First-principles data

r²SCAN run on Ga₈AgCu₂ [#12] finished: Fermi-level DOS projected onto Cu 3d orbitals (per eV per Cu atom) = 0.11, Fermi-level DOS projected onto Ag 4d orbitals (per eV per Ag atom) = 0.056, Fermi-level DOS projected onto Ga 4s orbitals (per eV per Ga atom) = 0.10, Fermi-level DOS projected onto Ga 4p orbitals (per eV per Ga atom) = 0.30
r²SCAN run on La2Ir3Si [R-3m] finished: Fermi-level DOS projected onto La 5d orbitals (per eV per La atom) = 0.49, Fermi-level DOS projected onto La 4f orbitals (per eV per La atom) = 0.091, Fermi-level DOS projected onto Ir 5d orbitals (per eV per Ir atom) = 0.38, Fermi-level DOS projected onto Si 3p orbitals (per eV per Si atom) = 0.28
r2SCAN+rVV10 run on GaPdCa₂ [#160] finished: Fermi-level DOS projected onto Ca 3d orbitals (per eV per Ca atom) = 0.44, Fermi-level DOS projected onto Pd 4d orbitals (per eV per Pd atom) = 0.23, Fermi-level DOS projected onto Ga 4s orbitals (per eV per Ga atom) = 0.055, Fermi-level DOS projected onto Ga 4p orbitals (per eV per Ga atom) = 1.15
r²SCAN run on SnAl₂Ni₈ [#12] finished: Fermi-level DOS projected onto Ni 3d orbitals (per eV per Ni atom) = 0.85, Fermi-level DOS projected onto Al 3p orbitals (per eV per Al atom) = 0.26, Fermi-level DOS projected onto Sn 5s orbitals (per eV per Sn atom) = 0.073, Fermi-level DOS projected onto Sn 5p orbitals (per eV per Sn atom) = 0.23
r²SCAN run on GaPd₃Y₂Si₄ [#115] finished: Fermi-level DOS projected onto Y 4d orbitals (per eV per Y atom) = 0.43, Fermi-level DOS projected onto Pd 4d orbitals (per eV per Pd atom) = 0.15, Fermi-level DOS projected onto Ga 4s orbitals (per eV per Ga atom) = 0.033, Fermi-level DOS projected onto Ga 4p orbitals (per eV per Ga atom) = 0.13, Fermi-level DOS projected onto Si 3p orbitals (per eV per Si atom) = 0.26
r²SCAN run on AlCo₄Sc₅ [#123] finished: Fermi-level DOS projected onto Sc 3d orbitals (per eV per Sc atom) = 0.37, Fermi-level DOS projected onto Co 3d orbitals (per eV per Co atom) = 0.20, Fermi-level DOS projected onto Al 3p orbitals (per eV per Al atom) = 0.37
r2SCAN+rVV10 run on Ag₂GeSbSe₄ [#31] finished: Fermi-level DOS projected onto Ag 4d orbitals (per eV per Ag atom) = 0.29, Fermi-level DOS projected onto Ge 4s orbitals (per eV per Ge atom) = 0.070, Fermi-level DOS projected onto Ge 4p orbitals (per eV per Ge atom) = 0.16, Fermi-level DOS projected onto Sb 5s orbitals (per eV per Sb atom) = 0.040, Fermi-level DOS projected onto Sb 5p orbitals (per eV per Sb atom) = 0.32, Fermi-level DOS projected onto Se 4p orbitals (per eV per Se atom) = 0.50
r2SCAN+rVV10 run on ZrPdBa₂Se₅ [#36] finished: Fermi-level DOS projected onto Ba 5d orbitals (per eV per Ba atom) = 0.054, Fermi-level DOS projected onto Pd 4d orbitals (per eV per Pd atom) = 0.83, Fermi-level DOS projected onto Zr 4d orbitals (per eV per Zr atom) = 0.23, Fermi-level DOS projected onto Se 4p orbitals (per eV per Se atom) = 0.39
r²SCAN run on BaCu2Ge2 [P4/nmm] finished: Fermi-level DOS projected onto Ba 5d orbitals (per eV per Ba atom) = 0.52, Fermi-level DOS projected onto Cu 3d orbitals (per eV per Cu atom) = 0.17, Fermi-level DOS projected onto Ge 4s orbitals (per eV per Ge atom) = 0.056, Fermi-level DOS projected onto Ge 4p orbitals (per eV per Ge atom) = 0.63
r²SCAN run on V2Ru5Ge [Pbam] finished: Fermi-level DOS projected onto V 3d orbitals (per eV per V atom) = 0.46, Fermi-level DOS projected onto Ru 4d orbitals (per eV per Ru atom) = 0.57, Fermi-level DOS projected onto Ge 4s orbitals (per eV per Ge atom) = 0.026, Fermi-level DOS projected onto Ge 4p orbitals (per eV per Ge atom) = 0.068
r²SCAN run on AlPd₂Sr₃ [#14] finished: Fermi-level DOS projected onto Sr 4d orbitals (per eV per Sr atom) = 0.52, Fermi-level DOS projected onto Pd 4d orbitals (per eV per Pd atom) = 0.15, Fermi-level DOS projected onto Al 3p orbitals (per eV per Al atom) = 0.91
r²SCAN run on Pd₆MnNb [#123] finished: Fermi-level DOS projected onto Nb 4d orbitals (per eV per Nb atom) = 0.38, Fermi-level DOS projected onto Mn 3d orbitals (per eV per Mn atom) = 0.12, Fermi-level DOS projected onto Pd 4d orbitals (per eV per Pd atom) = 0.17
r²SCAN run on AgPt₉Sc₂ [#123] finished: Fermi-level DOS projected onto Sc 3d orbitals (per eV per Sc atom) = 0.29, Fermi-level DOS projected onto Pt 5d orbitals (per eV per Pt atom) = 0.94, Fermi-level DOS projected onto Ag 4d orbitals (per eV per Ag atom) = 0.18
r²SCAN run on SnPd₅Si [#123] finished: Fermi-level DOS projected onto Pd 4d orbitals (per eV per Pd atom) = 0.088, Fermi-level DOS projected onto Sn 5s orbitals (per eV per Sn atom) = 0.045, Fermi-level DOS projected onto Sn 5p orbitals (per eV per Sn atom) = 0.25, Fermi-level DOS projected onto Si 3p orbitals (per eV per Si atom) = 0.18
r²SCAN run on Ga₂Rh₄NiFe [#123] finished: Fermi-level DOS projected onto Fe 3d orbitals (per eV per Fe atom) = 0.38, Fermi-level DOS projected onto Ni 3d orbitals (per eV per Ni atom) = 2.05, Fermi-level DOS projected onto Rh 4d orbitals (per eV per Rh atom) = 0.57, Fermi-level DOS projected onto Ga 4s orbitals (per eV per Ga atom) = 0.015, Fermi-level DOS projected onto Ga 4p orbitals (per eV per Ga atom) = 0.11
r²SCAN run on C15 Pd₂Ca finished: Fermi-level DOS projected onto Ca 3d orbitals (per eV per Ca atom) = 0.16, Fermi-level DOS projected onto Pd 4d orbitals (per eV per Pd atom) = 0.50